First-principles data

O vacancy with added 2 H near the interface of amorphous HfO2 on amorphous SiO2 (model 2), a-HfO2 side of interface 1, d = 1.0 Å / r2SCAN meta-GGA (remark: one site in one model; the same calculation in HSE06 missed its lab check) / Et − Ev (+2/0), a-HfO2: 2.38 eV
interstitial O near the interface of amorphous HfO2 on amorphous Al2O3, 0.1 Å into the amorphous Al2O3 from interface 2, bonded to 1 Al + 2 Hf + 1 O at charge 0, bonded to 1 Al + 2 Hf at charge -2 / r2SCAN meta-GGA (remark: one site in one model; a metastable level in HSE06; not converged with the cell's size; the same calculation in HSE06 missed its lab check) / Et − Ev (0/-1), a-HfO2: 0.98 eV / Et − Ev (-1/-2), a-HfO2: 0.83 eV